Simulation summary

Calculations on La3NiAlS7 (P63) with r²SCAN yield a hole eff. mass (ab plane) of 4.1 m_0 and a hole mass parallel to the c-axis of 4.7 m_0.

Calculations on tetragonal La1 Mg1 Nb1 O6 Sr1 (I-4, tetragonal) with r²SCAN yield an EFG tensor eigenvalue V<sub>zz</sub> for Nb of -0.55 ×10²¹ V/m², an EFG asymmetry (Nb) of 0.00, a Nb quadrupolar coupling magnitude of 4.28 MHz and a Nb NQR frequency ν<sub>NQR</sub> (highest line) of 0.714 MHz.

Calculations on Cu3Co(PO4)4 (Pm) with r²SCAN+U yield a ΔH<sub>f</sub> of -1.72 eV per atom.

With r²SCAN+U, we obtain for triclinic Cs2 Cu1 F12 Fe3 (P-1, triclinic) a cell volume per atom of 15.9 Å^3/atom.

Calculations on monoclinic Au5 Cu2 Pd5 (C2/m, monoclinic) with r²SCAN yield a distance between the nearest palladium and copper atoms of 2.75 Å, a distance between the nearest palladium and gold atoms of 2.76 Å and a nearest-neighbour Au–Au distance of 2.78 Å.

Calculations on CoNi2Cu (Pmmm) with r²SCAN yield a plasma frequency ω<sub>p</sub> of 6.67 eV, a Fermi velocity v<sub>F</sub> (rms) of 5.12 ×10⁵ m/s, a bulk resistivity × electron mean free path of 7.13 ×10⁻¹⁶ Ω m², a minimum unscreened plasma frequency of 6.34 eV, a ħω_p (max) of 7.02 eV and a resistivity–mean free path product along the best axis of 5.96 ×10⁻¹⁶ Ω m².

Calculations on trigonal As1 Ba1 Bi1 O6 (P312, trigonal) with r²SCAN + SOC yield a valence-band spin-splitting energy of 4 meV and a CB spin splitting of 0.00 meV.

Calculations on trigonal Li2 Se2 Zn1 (P3m1, trigonal) with r²SCAN+rVV10 yield a theoretical E<sub>g</sub> of 2.03 eV.

With r²SCAN, we obtain for orthorhombic Au1 Sn3 Sr1 (Cmmm, orthorhombic) a reflectivity at 450 nm of 53 %, a reflectivity at 550 nm of 59 %, a reflectivity at 633 nm of 60 % and a reflectivity at 650 nm of 60 %.

Calculations on monoclinic Ag1 O7 P2 Sr1 (P2<sub>1</sub>/c, monoclinic) with r²SCAN yield an elastic stiffness C44 of 21.1 GPa, an elastic stiffness C55 of 41.1 GPa, an elastic stiffness C66 of 32.3 GPa, an elastic stiffness C15 of -8.0 GPa, an elastic stiffness C25 of -9.8 GPa and an elastic stiffness C35 of -9.2 GPa.

Calculations on Ni5SnSi (P4/mmm) with r²SCAN yield an EFG tensor eigenvalue V<sub>zz</sub> for Sn of -2.06 ×10²¹ V/m², an EFG asymmetry (Sn) of 0.00, an EFG tensor eigenvalue V<sub>zz</sub> for Si of 0.88 ×10²¹ V/m² and an EFG asymmetry (Si) of 0.00.

Calculations on Ce4FeBi2 (I4/mmm) with r²SCAN+rVV10 yield a Fermi-level density of states of 0.82 per eV per atom.

Calculations on orthorhombic Ir1 Pt5 Ti2 (Pbam, orthorhombic) with r²SCAN yield an unscreened plasma energy of the conduction electrons of 3.24 eV, a smallest principal Drude plasma energy ħω_p of 3.07 eV, an absorptance averaged over the solar spectrum in the opaque limit of 39 %, a fraction of daylight transmitted by a 10-nm-thick film of 9 %, a spectral width of the hyperbolic regime of 0.00 eV and an interband ε<sub>2</sub> averaged over 800–2500 nm of 36.

Calculations on cubic Co1 Fe1 Ni1 Zn1 (F-43m, cubic) with r²SCAN yield an unscreened plasma energy of the conduction electrons of 6.49 eV, a lowest volume plasmon energy E<sub>p</sub> of 6.86 eV, an absorptance averaged over the solar spectrum in the opaque limit of 37 %, a fraction of daylight transmitted by a 10-nm-thick film of 16 % and an interband ε<sub>2</sub> averaged over 800–2500 nm of 11.

Calculations on orthorhombic strontium uranate with r²SCAN shifted to the HSE06 gap + SOC yield a threshold energy for direct absorption of 1 per micrometer of 3.83 eV, a theoretical absorption onset energy minus bandgap of 0.29 eV, a threshold energy for direct absorption of 10 per micrometer of 4.62 eV, an α<sub>dir</sub>(589 nm) of 0.00 per μm and a limiting efficiency of a 0.5-micrometre-thick solar cell based on the direct absorption spectrum of 0.3 %.

With r²SCAN, we obtain for monoclinic Al9 Pd3 Sc2 (C2/c, monoclinic) (remark: metallic, and in good metals electrons carry most of the heat) a K/G of 1.58, a longitudinal elastic wave velocity (v<sub>l</sub>) of 6.77 km/s, a transverse speed of sound of 3.97 km/s, a mean sound velocity v<sub>m</sub> of 4.40 km/s, a Debye characteristic temperature of 518 K and a lower limit of lattice thermal conductivity of 1.3 W/(m K).

With r²SCAN, we obtain for orthorhombic In1 Sc4 Zr1 (Pmmm, orthorhombic) a net spin moment of 0.17 μB per atom.

With HSE, we obtain for monoclinic H2 I1 O2 Y1 (P2<sub>1</sub>/m, monoclinic) a theoretical E<sub>g</sub> of 3.61 eV.

With HSE, we obtain for tetragonal La1 Sn1 Te1 (I4/mmm, tetragonal) a theoretical E<sub>g</sub> of 0.00 eV.

Calculations on monoclinic Cl2 Ni2 O8 Sr1 Te3 (P2<sub>1</sub>/c, monoclinic) with HSE yield a theoretical min. direct gap of 4.30 eV and a theoretical band gap in the presence of spin-orbit coupling of 4.25 eV.

With r²SCAN+U shifted to the HSE06 gap, we obtain for orthorhombic ordered Ba<sub>0.375</sub>Sr<sub>0.625</sub>MoO<sub>3</sub> (P222, orthorhombic) a threshold energy for direct absorption of 10 per micrometer of 1.64 eV and a limiting efficiency of a 0.5-micrometre-thick solar cell based on the direct absorption spectrum of 19.5 %.

With r²SCAN, we obtain for orthorhombic Au2 La3 Pd1 (Cmmm, orthorhombic) a ρ × λ (worst axis) of 16.1 ×10⁻¹⁶ Ω m².

Calculations on tetragonal F6 Li1 Sc1 V1 (P4<sub>2</sub>nm, tetragonal) with r²SCAN+U yield a magnetic moment on the vanadium atom of 2.27 Bohr magnetons.

Calculations on monoclinic Ba6 In2 Pt1 (P2<sub>1</sub>/c, monoclinic) with r²SCAN yield an average Bader volume of Ba of 39.8 Å³, an average Bader volume of Pt of 40.9 Å³ and an average Bader volume of In of 70.7 Å³.

With r²SCAN, we obtain for hexagonal Ba1 Ga4 O7 (P6<sub>3</sub>/m, hexagonal) an electron effective mass in the ab plane of 0.31 m_0 and an electron effective mass along [001] of 0.35 m_0.

With r²SCAN+rVV10, we obtain for orthorhombic Ba2 K1 Se5 U1 (Immm, orthorhombic) a distance between the nearest uranium and selenium atoms of 2.66 Å, a distance between the nearest barium and selenium atoms of 3.19 Å and a distance between the nearest potassium and selenium atoms of 3.89 Å.

Calculations on monoclinic Ga1 Mg2 Pd8 (C2/m, monoclinic) with r²SCAN yield a Ga quadrupolar coupling magnitude of 13.4 MHz and a Ga NQR frequency ν<sub>NQR</sub> (highest line) of 7.26 MHz.

Calculations on triclinic Mo1 O8 P2 Sr1 (P-1, triclinic) with r²SCAN+U yield an effective hole mass along a direction 2° from the a axis of 14 m_0.

Calculations on tetragonal Al5 Ir1 (I4/mcm, tetragonal) with r²SCAN yield a theoretical E<sub>g</sub> of 0.00 eV.

With r²SCAN+rVV10, we obtain for trigonal Ca1 Ni3 Sr1 (P3m1, trigonal) a spectral width of the hyperbolic regime of 0.00 eV and an interband ε<sub>2</sub> averaged over 800–2500 nm of 32.

With r²SCAN, we obtain for tetragonal Cu2 La2 O2 S1 Te1 (P4mm, tetragonal) a bandgap (r2SCAN, SOC not included) of 1.60 eV.

With r²SCAN, we obtain for Sc6InS4 (Cmcm) an average Bader volume of Sc of 12.6 Å³, an average Bader volume of In of 39.2 Å³ and an average Bader volume of S of 24.8 Å³.